Computed values

gaseous SeO(OH)⁻, singlet, anion of: hydroxooxoselenium by ωB97X-D3(BJ) => shortest Se–O bond length (central atom to ligand) 1.686 angstrom, longest centre–ligand distance r_max(Se–O) 1.878 angstrom, angle O-Se-O 104 deg